DFT results

TiCu3 (Pmmn), (100) surface plane, 6.4 Å film; WC; electron work function 4.37 eV
Pt5Ni4 (I4/mmm), (110) surface, 5.7 Å film; PBEsol; electron work function 5.49 eV
Sc2SnN (R-3m), (11-20) surface plane, 4.9 Å film; HSE06; electron work function 2.94 eV
V2CrB6 (P6/mmm), (10-10) surface plane, 17.8 Å film; PBEsol; electron work function 5.36 eV
WSSe, substitutional Sb on the W site (Sb_W) (next to 4 S and 2 Se) in a sheet, 12.5% Sb; HSE06; electron work function 5.28 eV
MgY8S4 (I4/m), (101) surface plane, 11.0 Å film; PBEsol; electron work function 3.06 eV
MnFe3Co (Imm2), (100) surface, 4.8 Å film; PBEsol (remark: doubtful: the cells may differ in a second way, such as a distortion that only some of them made, so their differences needn't come from the stated change); electron work function 4.12 eV
NbPdZn2 (P4/mmm), (110) surface plane, 8.1 Å film; rMS-RPBEl; electron work function 4.23 eV
AuIn4Sb (R-3m), (11-20) surface plane, 9.2 Å film; PBEsol; electron work function 4.17 eV
VFePtPd (I-4m2), (100) surface plane, 3.8 Å film; r2SCAN; electron work function 4.54 eV
Y2Ni2Ga (Immm), (100) surface plane, 8.3 Å film; r2SCAN-L; electron work function 3.47 eV
Mg3AuZn2 (P4/mmm), (110) surface plane, 7.0 Å film; BEEF-vdW; electron work function 4.22 eV